Calculated properties

Task: estimate the r2SCAN result for a neutral Ge vacancy defect (Vac_Ge) in Zr₄InGe (P4/mcc, tetragonal) (24-atom cell).
Answer: average outward breathing displacement of the defect's nearest neighbours -0.012 Å and maximum displacement of a host atom from its unrelaxed position 0.063 Å

Task: estimate the r2SCAN result for a neutral Hf vacancy (next to 12 Al, 1 Hf and 3 Sc) in ScHf3Al8 (P3m1) (36-atom cell).
Answer: average outward breathing displacement of the defect's nearest neighbours 0.013 Å and maximum displacement of a host atom from its unrelaxed position 0.119 Å

Task: estimate the r2SCAN result for neutral Al on the Hf site (Al_Hf) in HfCu₂Al (P6₃/mmc, hexagonal) (32-atom cell).
Answer: average outward breathing displacement of the defect's nearest neighbours -0.074 Å and maximum displacement of a host atom from its unrelaxed position 0.097 Å

Q: What does r2SCAN give for a neutral Co-on-Pd antisite in Co2Pd (P-62m) (36-atom cell)?
A: The average outward breathing displacement of the defect's nearest neighbours is -0.057 Å and the maximum displacement of a host atom from its unrelaxed position is 0.083 Å.

Task: estimate the r2SCAN result for a neutral Cd-on-S antisite in MgCdS2 (P-4m2) (32-atom cell).
Answer: average outward breathing displacement of the defect's nearest neighbours 0.254 Å and maximum displacement of a host atom from its unrelaxed position 0.395 Å

Q: What does r2SCAN give for a neutral Ti vacancy (site 2 of 2) in TiNbC (R3m) (24-atom cell)?
A: The average outward breathing displacement of the defect's nearest neighbours is 0.046 Å and the maximum displacement of a host atom from its unrelaxed position is 0.086 Å.

Task: estimate the r2SCAN result for a neutral Cu vacancy defect (Vac_Cu) (site 3 of 10) in AgCu₁₉ (P-1, triclinic) (40-atom cell).
Answer: average outward breathing displacement of the defect's nearest neighbours -0.028 Å and maximum displacement of a host atom from its unrelaxed position 0.061 Å

Q: What does r2SCAN give for a neutral B vacancy defect (Vac_B) (3-fold site) in HfNb₂B₄ (Immm, orthorhombic) (35-atom cell)?
A: The average outward breathing displacement of the defect's nearest neighbours is 0.100 Å and the maximum displacement of a host atom from its unrelaxed position is 0.103 Å.

Q: What does r2SCAN give for neutral As on the Ge site (As_Ge) in AgGeAsO₅ (C2/c, monoclinic) (32-atom cell)?
A: The average outward breathing displacement of the defect's nearest neighbours is 0.038 Å and the maximum displacement of a host atom from its unrelaxed position is 0.051 Å.

Q: What does r2SCAN give for a neutral Ge-on-P antisite in Ca2Co4Ge3P (P4mm) (40-atom cell)?
A: The average outward breathing displacement of the defect's nearest neighbours is 0.088 Å and the maximum displacement of a host atom from its unrelaxed position is 0.088 Å.

Q: What does r2SCAN give for a neutral Ge vacancy defect (Vac_Ge) in Ca₃AuSn₃Ge₂ (P31m, trigonal) (27-atom cell)?
A: The average outward breathing displacement of the defect's nearest neighbours is -0.005 Å and the maximum displacement of a host atom from its unrelaxed position is 0.125 Å.

Task: estimate the r2SCAN result for a neutral Pd vacancy defect (Vac_Pd) in K₂PdF₄ (P4/mmm, tetragonal) (28-atom cell).
Answer: average outward breathing displacement of the defect's nearest neighbours 0.149 Å and maximum displacement of a host atom from its unrelaxed position 0.447 Å